Formula; Case; Theory; Remark; log10(k_des/s⁻¹) for molecular desorption at 250 °C; log10(k_des/s⁻¹) for molecular desorption at 400 °C
bare Cu(111); "TiI4 adsorbed on a full inhibitor layer of butanethiol (bound by BuSH → C4H9S* + ½ H2; 6.1 per nm²), 1.48 nm² cell"; transition-state theory on optB88-vdW//r²SCAN+rVV10; "not checked against measurements; with estimated vibrations"; 11.5; 12.8